{"formula": "gaseous SiCl3(OSiMe3)", "case": "name: trichloro(trimethylsiloxy)silane", "xc": "G0W0@ωB97X-D3(BJ)//ωB97X-D3(BJ)", "remark": "not checked against measurements", "binding energy of occupied level 13 (counted from the highest, with levels of like energy grouped) [eV]": 22.4, "binding energy of occupied level 14 (counted from the highest, with levels of like energy grouped) [eV]": 23.3, "binding energy of occupied level 15 (counted from the highest, with levels of like energy grouped) [eV]": 25.4, "binding energy of occupied level 16 (counted from the highest, with levels of like energy grouped) [eV]": 26.3, "binding energy of occupied level 17 (counted from the highest, with levels of like energy grouped) [eV]": 31.2}
{"formula": "V_O near the Al2O3/In0.5Ga0.5As(110) interface", "case": "2.5 Å into the amorphous Al2O3 from interface 2, the lower (110) face of In0.5Ga0.5As against Al2O3, at a site bonded to 3 Al", "xc": "HISS", "remark": "one site in one model; includes a wider rearrangement of the stack; not converged with the cell's size; a lower structure may be missing; the same calculation in HSE06 missed its lab check", "effective correlation energy U (charge +1) [eV]": -1.48}
{"formula": "hydroxylated m-HfO2(-111) slab with 2.3 singly coordinated and 2.3 bridge-bonded OH groups per nm² of surface", "case": "surface Hf atom (bonded to 6 O, and to Cl of the adsorbate; 1.9 Å below the adsorbate-free surface's top heavy atom; one of 2 alike) beside the adsorbed product of the step O-MoCl4* + H2O → O-MoCl3(OH)* + HCl (earlier: MoCl5 binds at O-H and loses Cl as HCl), adsorbate coverage of 0.76 per nm²", "xc": "r²SCAN ΔSCF on r²SCAN+rVV10 geometries", "remark": "its lab check passed, but had no case like this; the product may have lower forms; less sure for a transition metal in a compound", "core-level Hf 4f7/2 binding-energy shift (relative to the substrate's own line) [eV]": 0.10, "initial-state part of the Hf 4f7/2 shift (relative to the substrate's own line) [eV]": 0.08, "final-state (screening) part of the Hf 4f7/2 shift (relative to the substrate's own line) [eV]": 0.02}
{"formula": "amorphous In-Ga-Zn oxide (In:Ga:Zn = 3:1:1)", "case": "O atom (bonded to 2 In and 1 Ga at 1.83 to 2.35 Å), defect-free, quenched sample 7", "xc": "r²SCAN with semicore states", "remark": "such values missed their lab check; a learned potential made the glass", "quadrupole coupling C_Q of ¹⁷O [MHz]": 5.72}